First-principles data

| crystal | space group | method | result |
|---|---|---|---|
| Cs$_2$Sr$_3$Cl$_8$ | C2/m | r2SCAN | bulk modulus K 14 GPa |
| Fe$_3$Co$_4$Ge | P4/mmm | r²SCAN, from the Fermi surface | average plasma frequency ω$_p$ 5.48 eV |